Simulation summary

double perovskite Ba₂TmNbO₆ | HSE06 (remark: 4f levels left out) | calculated least direct gap 4.50 eV
Cs₂CdGeCl₆ in Fm3̄m, #225 | HSE06 | calculated least direct gap 3.55 eV
Cs₂ZnMnF₆ in Fm3̄m, #225 | r2SCAN | calculated least direct gap 3.47 eV
Zn3MoN4 in Pmn21 | HSE06 | calculated least direct gap 3.57 eV
Fe₃O₅ in C2/c, #15 | r2SCAN | calculated least direct gap 0.24 eV
KAu₃S₂ in P3̄m1, #164 | HSEsol | calculated least direct gap 2.56 eV | calculated band gap with spin-orbit coupling 1.85 eV | density 7.21 g/cm³ | energy above competing phases 2 meV/atom
MnCr₂S₄ in C2/m, #12 | r2SCAN | calculated least direct gap 1.26 eV
Rb3Ag3Nb2S8 in C2 | r2SCAN+rVV10 | calculated least direct gap 2.18 eV
Na₃POS₃ in Cmc2₁, #36 | HSE06 | calculated least direct gap 4.08 eV
Ac2ZnZrO6 in R-3 | HSE06 | calculated least direct gap 5.98 eV | density 8.49 g/cm³
BaMgSiS4 in P-42m | HSE06 | calculated least direct gap 4.50 eV
vacancy-ordered double perovskite Rb₂SnBr₆ in Fm3̄m, #225 | HSEsol | calculated least direct gap 2.37 eV | calculated band gap with spin-orbit coupling 2.26 eV | density 4.24 g/cm³ | energy above competing phases -79 meV/atom
Hf₂ZrS₆ in P3̄1m, #162 | PBE | calculated least direct gap 1.69 eV
Na6Si2O7 in P-1 | HSE06 | calculated least direct gap 5.31 eV
Ba₂SbI in R3̄m, #166 | HSE06 | calculated least direct gap 1.60 eV
NaCuS in Fddd, #70 | HSE06 | calculated least direct gap 3.07 eV